Calculated properties

compound  space group  system  theory  result
In2O(PO4)  P-1  C on O's site, site 2i at 0.21 0.18 0.71  r2SCAN with HSE06 band edges  emission width at 300 K (hole capture at charge -2) 0.64 eV
kotoite (Mg3(BO3)2)  -  Vac_Mg, Wyckoff position 2a (0, 0, 0)  r2SCAN with HSE06 band edges  emission width at 300 K (electron capture at charge -1) 0.79 eV